DFT results

Within r²SCAN, LaRh6SiSb3 (P-6m2) is found to have an energy of formation of -0.74 eV/atom. In1 Sn3 Sr4 (No. 25) was studied in r²SCAN, where its states at the Fermi level per eV per atom of its element (Sr 4d) equals 0.25, its states at the Fermi level per eV per atom of its element (In 5s) equals 0.013, its states at the Fermi level per eV per atom of its element (In 5p) equals 0.41, its states at the Fermi level per eV per atom of its element (Sn 5s) equals 0.012 and its states at the Fermi level per eV per atom of its element (Sn 5p) equals 0.16. Within r²SCAN, recoil-free γ-ray resonance absorption by ruthenium-99 in Al1 Ru2 Sn1 (No. 123) is found to have an isomer shift against Ru metal (Ru) of -0.63 mm/s, a quadrupole coupling (Ru) of -0.14 mm/s, a field gradient Vzz (Ru) of -1.82 ×10²¹ V/m² and a field gradient's asymmetry (Ru) of 0.19. Cr1 F5 Zn1 (No. 14) was studied in r2SCAN+U, where its magnetisation equals 0.41 T. Within r²SCAN, Al2 Mo1 O10 Te2 (No. 62) is found to have a calculated least direct gap of 3.45 eV and a calculated band gap with spin-orbit coupling of 3.41 eV. Within r2SCAN+rVV10, Nb3I7Cl (P3m1) is found to have a volume of 31.1 Å³/atom. Na4Sc3VO8 (R-3m) was studied in r2SCAN+U, where its mean Bader charge (Na) equals 0.86 e, its mean Bader charge (Sc) equals 2.05 e, its mean Bader charge (V) equals 1.91 e and its mean Bader charge (O) equals -1.44 e. Ag1 Bi1 Ca1 S3 (No. 11) was studied in r²SCAN, where its volume equals 23.5 Å³/atom.